First-principles data

Calculations on Ge_3≡Ge• + NH2 near the GeO2/Ge(001) interface (distance from interface 2 into the Ge: 1.4 Å) with DFT-r2SCAN (remark: one site in one model; shallow levels aren't counted; a lower structure may be missing; the passivant also bonds to other atoms; its depth differs with its charge) yield a thermodynamically stable charge state across the entire band gap of Ge of 0.00 e.